Calculated properties

At the r²SCAN level, Ti2Mo (I4/mmm) shows an unscreened Drude plasma frequency ħω_p of 4.63 eV, a lowest bare plasma energy over all polarisations of 3.50 eV, an energy of the lowest-lying plasmon of 10.67 eV, a solar absorptivity of the opaque material of 40 %, a T_lum (film thickness 10 nm) of 18 % and a hyperbolic bandwidth of 0.00 eV.

At the r²SCAN level, Y2NiPt3Ge4 (P-4m2) shows an unscreened Drude plasma frequency ħω_p of 4.77 eV, a lowest bare plasma energy over all polarisations of 4.19 eV, an energy of the lowest-lying plasmon of 16.69 eV, a plasmonic FOM (−Re ε/Im ε) at 633 nm of 0.37, a solar absorptivity of the opaque material of 42 % and a T_lum (film thickness 10 nm) of 37 %.